First-principles data

Formula & Symmetry & Case & Theory & Remark & Result \\
\hline
hexagonal Hg3Dy & P63/mmc, #194 & - & DFT (r2SCAN) & - & lowest plasmon energy 9.34 eV \\
tetragonal Ni3FeY2Ge4 & P-4m2, #115 & - & r2SCAN + SOC & - & Fe orbital magnetic moment (spin quantization axis along c) 0.051 μ_B; iron orbital moment m_orb for S ∥ a 0.079 μ_B \\
orthorhombic AuTi4C2 & Cmcm, #63 & Au-197 Moessbauer spectrometry & DFT (r2SCAN) & - & quadrupole splitting ΔE_Q of Au 2.88 mm/s; electric field gradient V_zz at Au 25.7 ×10²¹ V/m²; electric field gradient asymmetry η at the gold nucleus 0.57 \\
Sn2As2Te5 & P-3m1 & holes & r2SCAN + SOC & The undoped crystal's own electrons and holes change the coefficient by 10 μV/K or more up to 10¹⁹ per cm³ at 300 K, up to 10²⁰ at 600 K and up to 10²⁰ at 900 K, and the second set's often at heavier doping and lower temperature too. Those values hang on the gap, and on giving electrons and holes the same relaxation time. r2SCAN usually makes a gap too narrow & thermoelectric power at 600 K and a carrier density of 1e+21 cm⁻³ 67 uV/K \\
monoclinic La6As2N & P21/c, #14 & - & r2SCAN+rVV10 & - & DOS(E_F) 0.61 per eV per atom; Sommerfeld constant without mass enhancement 12.87 mJ/(mol K²) \\
CoPd4Au & Pmmm & - & DFT (r2SCAN) & - & electric field gradient asymmetry η at the cobalt nucleus 0.54; electric field gradient V_zz at Au -3.23 ×10²¹ V/m²; electric field gradient asymmetry η at the gold nucleus 0.84 \\
monoclinic PaCl5 & C2/c, #15 & hole transport & HSE06 + SOC & - & thermoelectric power at room temperature and a carrier density of 1e+21 cm⁻³ 77 uV/K \\
BaRuV2O8 & C2/m & - & DFT (r2SCAN) & - & distance to the convex hull 26 meV atom⁻¹; atomization energy per atom 5.77 eV/atom; theoretical density 4.24 g/cm^3 \\
Sr2CoAuN & P4/mmm & 197Au Mössbauer spectrum & DFT (r2SCAN) & - & quadrupole splitting ΔE_Q of Au -0.53 mm/s; electric field gradient V_zz at Au -4.97 ×10²¹ V/m²; electric field gradient asymmetry η at the gold nucleus 0.00 \\
Mg2V2O7 & P-1 & V vacancy, site 2i at 0.46 0.15 0.36, in the growth that favours it most & r2SCAN with HSE06 band edges & - & formation energy (charge 0, Fermi level at VBM) 5.34 eV; formation energy (charge -1, Fermi level at VBM) 7.66 eV; formation energy (charge -2, Fermi level at VBM) 10.69 eV \\
orthorhombic Pd14NiMg & Amm2, #38 & - & r2SCAN + SOC & - & magnetic anisotropy energy density 0.14 MJ/m³; magnetocrystalline anisotropy (MCA) 0.21 meV per magnetic atom; magnetocrystalline anisotropy field μ₀H_A 1.4 T; magnetic hardness parameter κ 1.70; theoretical maximum energy product 13 kJ/m³ \\
PtAs2(100) covered by tetragonal PbTiO3(210) & - & - & r2SCAN+rVV10 with HSE06 band edges & this method missed its lab check & CBO (PbTiO3 relative to PtAs2) 0.66 eV \\
tetragonal In8Se & I4/mmm, #139 & - & DFT (r2SCAN) & - & distance to the convex hull 114 meV atom⁻¹ \\
RuSbAs & Pmn21 & - & HSE06 + SOC & - & undoped c-axis Seebeck coefficient at room temperature 679 uV/K; undoped c-axis Seebeck coefficient at 600 K 460 uV/K; undoped c-axis Seebeck coefficient at 900 K 353 uV/K \\
Cu2MnAlTe4 & I-42m & - & r2SCAN + SOC & - & Mn orbital magnetic moment (spin quantization axis along c) 0.042 μ_B; Te orbital magnetic moment (spin quantization axis along c) 0.020 μ_B; manganese orbital moment m_orb for S ∥ a 0.034 μ_B; tellurium orbital moment m_orb for S ∥ a 0.021 μ_B \\
orthorhombic CoSi & Pnma, #62 & - & DFT (r2SCAN) & With all its spins parallel, the crystal lies 31 meV per spin above this order in r2SCAN, which is far less than in the model. So its spins don't follow the model, and none of these values can be relied on & min. magnon speed 24 km s⁻¹ \\